Computed values

We ran PBEsol on HSE06 geometries on the model's 11 O atoms bonded to two In and one Al in the bixbyite In2O3 in a stack of amorphous Al2O3 layer on a bixbyite-structured In2O3(001) substrate (remark: atoms' shifts narrowly missed their lab check; one small model of the interface) and found that its mean initial-state O 1s binding-energy shift (relative to the mean line inside the bixbyite In2O3) is -0.63 eV, its lowest initial-state O 1s binding-energy shift (relative to the mean line inside the bixbyite In2O3) is -0.94 eV and its highest initial-state O 1s binding-energy shift (relative to the mean line inside the bixbyite In2O3) is -0.19 eV.

We ran r²SCAN on the 13 non-hydroxyl O atoms (those within 4 Å of the defect) at interstitial H (charge +1; as a hydroxyl; nearest metals In at 2.3 Å, Zn at 2.5 Å, In at 2.6 Å, In at 2.6 Å and In at 2.9 Å) in amorphous InZnO_x (In/Zn = 1/1) (remark: not checked against measurements; a learned potential made the glass; without the cell's charged background, about 0.2 eV higher per unit of positive charge) and found that its average O 1s XPS binding-energy shift (initial-state approximation, referenced to the same atoms without the defect) is 0.08 eV.

We ran r²SCAN on the 11 O atoms (those within 4 Å of the defect) at an O vacancy (charge 0; the missing O was bonded to 3 In and 1 Ga; nearest metals In at 1.5 Å, In at 2.1 Å, Ga at 2.5 Å, In at 2.8 Å and Ga at 3.5 Å) in amorphous InGaZnO4 (remark: not checked against measurements; a learned potential made the glass) and found that its average O 1s XPS binding-energy shift (initial-state approximation, referenced to the same atoms without the defect) is 0.07 eV.

When the 13 O atoms (those within 4 Å of the defect) at an O vacancy holding one H (charge +1; as H on metal; the missing O was bonded to 4 In; nearest metals In at 2.2 Å, In at 2.2 Å, In at 2.3 Å, In at 2.3 Å and In at 3.4 Å) in amorphous In-Ga-Zn oxide (In:Ga:Zn = 10:1:1) is calculated with r²SCAN (remark: not checked against measurements; a learned potential made the glass; without the cell's charged background, about 0.2 eV higher per unit of positive charge), the average O 1s XPS binding-energy shift (initial-state approximation, referenced to the same atoms without the defect) is 0.14 eV.

When the model's 4 O atoms bonded to two Hf, one In and one Zn in the amorphous HfO2 in a stack of all-amorphous HfO2-on-InGaZnO4 stack is calculated with PBEsol on HSE06 geometries (remark: atoms' shifts narrowly missed their lab check; one small model of the interface; the band offset between the layers probably has the wrong sign), the average initial-state O 1s core-level shift relative to the mean binding energy inside the amorphous InGaZnO4 is -0.48 eV, the minimum initial-state O 1s core-level shift relative to the mean line inside the amorphous InGaZnO4 is -0.67 eV and the upper end of the range of initial-state O 1s binding-energy shifts from the average line inside the a-InGaZnO4 is -0.20 eV.

We ran r²SCAN on the 10 O atoms (those within 4 Å of the defect) at interstitial H (charge -1; as H on metal; nearest metals Zn at 1.7 Å, In at 2.1 Å, Zn at 2.3 Å, Ga at 2.6 Å and In at 3.2 Å) in non-crystalline In–Ga–Zn oxide with [In]:[Ga]:[Zn] = 1:1:2 (remark: not checked against measurements; a learned potential made the glass; usually not the lowest form at this charge; without the cell's charged background, about 0.2 eV higher per unit of positive charge) and found that its average O 1s XPS binding-energy shift (initial-state approximation, referenced to the same atoms without the defect) is -0.21 eV.

When the 12 non-hydroxyl O atoms (those within 4 Å of the defect) at interstitial H (charge +1; as a hydroxyl; nearest metals Zn at 2.4 Å, Zn at 2.5 Å, Zn at 2.5 Å, Zn at 2.6 Å and Ga at 2.8 Å) in non-crystalline In–Ga–Zn oxide with [In]:[Ga]:[Zn] = 1:3:6 is calculated with r²SCAN (remark: not checked against measurements; a learned potential made the glass; without the cell's charged background, about 0.2 eV higher per unit of positive charge), the average O 1s XPS binding-energy shift (initial-state approximation, referenced to the same atoms without the defect) is 0.13 eV.

When the 96 O atoms in amorphous In-Zn oxide (In:Zn = 2:1) (defect-free, quenched sample 2) is calculated with r²SCAN (remark: not checked against measurements; a learned potential made the glass), the mean O 1s core-level binding-energy shift in the initial-state approximation for the 7 sites coordinated by 1 In and 3 Zn, referenced to the mean of all O sites is 0.02 eV.

We ran r²SCAN on the 11 non-hydroxyl O atoms (those within 4 Å of the defect) at interstitial H (charge +1; as a hydroxyl; nearest metals Zn at 2.4 Å, Ga at 2.5 Å, In at 2.7 Å, Zn at 2.8 Å and Ga at 3.1 Å) in non-crystalline In–Ga–Zn oxide with [In]:[Ga]:[Zn] = 2:1:1 (remark: not checked against measurements; a learned potential made the glass; without the cell's charged background, about 0.2 eV higher per unit of positive charge) and found that its average O 1s XPS binding-energy shift (initial-state approximation, referenced to the same atoms without the defect) is 0.09 eV.

When the 13 O atoms (those within 4 Å of the defect) at an O vacancy holding one H (charge -1; as H on metal; the missing O was bonded to 1 In and 2 Zn; nearest metals Zn at 1.8 Å, Zn at 2.0 Å, In at 2.2 Å, In at 3.2 Å and Zn at 3.3 Å) in amorphous In-Zn oxide (In:Zn = 1:2) is calculated with r²SCAN (remark: not checked against measurements; a learned potential made the glass; it may ionize in a larger cell; metals trap two of the electrons, and in HSE06 such forms are almost never as stable as charge +1; without the cell's charged background, about 0.2 eV higher per unit of positive charge), the average O 1s XPS binding-energy shift (initial-state approximation, referenced to the same atoms without the defect) is 0.03 eV.

When the 11 O atoms (those within 4 Å of the defect) at an O vacancy (charge +2; the missing O was bonded to 3 In and 1 Zn; nearest metals In at 2.4 Å, In at 2.5 Å, In at 2.6 Å, Zn at 2.8 Å and In at 3.5 Å) in non-crystalline In–Ga–Zn oxide with [In]:[Ga]:[Zn] = 3:1:2 is calculated with r²SCAN (remark: not checked against measurements; a learned potential made the glass; without the cell's charged background, about 0.2 eV higher per unit of positive charge), the average O 1s XPS binding-energy shift (initial-state approximation, referenced to the same atoms without the defect) is 0.20 eV.

We ran r²SCAN on the 13 O atoms (those within 4 Å of the defect) at an O vacancy (charge 0; the missing O was bonded to 3 Ga; nearest metals Ga at 1.5 Å, Ga at 1.7 Å, Ga at 2.3 Å, Ga at 3.1 Å and Zn at 3.1 Å) in non-crystalline In–Ga–Zn oxide with [In]:[Ga]:[Zn] = 1:4:1 (remark: not checked against measurements; a learned potential made the glass) and found that its average O 1s XPS binding-energy shift (initial-state approximation, referenced to the same atoms without the defect) is 0.01 eV.